First-principles data

We ran r²SCAN on HfSc$_2$P (#63) and found that its mean Bader charge (Sc) is 1.28 e, its mean Bader charge (Hf) is -0.39 e and its mean Bader charge (P) is -2.18 e. We ran r²SCAN on PdNi$_4$ (#71) and found that its colour CIELAB (L*) is 87, its colour CIELAB (a*) is 0.00, its colour CIELAB (b*) is 2 and its colour CIELAB (C*) is 2. We ran r²SCAN on TaW2Mo (Immm) and found that its mean Bader charge (Ta) is 0.75 e, its mean Bader charge (W) is -0.30 e and its mean Bader charge (Mo) is -0.16 e. When C$_3$H$_{10}$Mn$_2$N$_2$Se$_2$ (#36) is calculated with r2SCAN+rVV10, the largest spin moment within a sphere is 4.01 μB, the mean spin splitting in the top 1 eV of filled states is 0.001 eV, the mean spin splitting in the bottom 1 eV of empty states is 0.003 eV and the best other order less best altermagnet is 0.2 meV per magnetic atom. We ran r2SCAN+rVV10 on Cu$_3$P$_2$S$_8$ (#164) and found that its formation energy is -0.23 eV/atom. We ran r2SCAN+rVV10 on PF$_5$ (#87) and found that its mean Bader charge (P) is 3.98 e and its mean Bader charge (F) is -0.80 e. When Zn$_6$MgSc$_5$ (#71) is calculated with r²SCAN, the elastic constant (C11) is 153 GPa, the elastic constant (C12) is 63.1 GPa, the elastic constant (C13) is 16.0 GPa, the elastic constant (C22) is 112 GPa, the elastic constant (C23) is 62.1 GPa and the elastic constant (C33) is 154 GPa. When SrAgPuS3 (Cmcm) is calculated with r²SCAN, the other spins edge below the valence band top is 1.12 eV and the other spins edge above the conduction band bottom is 1.04 eV. We ran r2SCAN shifted to the HSE06 gap on Sc$_2$AgLiSe$_4$ (#10) and found that its refractive index at long wavelengths is 2.75, its electronic permittivity is 7.54, its refractive index at 589 nm is 3.07, its birefringence at long wavelengths is 0.147, its birefringence at 589 nm is 0.274 and its onset of direct absorption at 1 per μm is 2.57 eV. We ran HSE on C$_3$S$_8$ (#2) and found that its theoretical least direct gap is 2.52 eV and its theoretical band gap with spin-orbit coupling is 2.18 eV. We ran r²SCAN on RhSb (Pnma) and found that its plasma frequency is 3.55 eV, its rms Fermi velocity is 4.94 ×10⁵ m/s, its resistivity times mean free path is 21.1 ×10⁻¹⁶ Ω m², its lowest plasma frequency is 3.37 eV, its highest plasma frequency is 3.84 eV and its resistivity times mean free path along best axis is 18.9 ×10⁻¹⁶ Ω m². We ran r²SCAN on Fe$_8$MgSc$_3$ (#160) and found that its states at the Fermi level is 0.53 per eV per atom.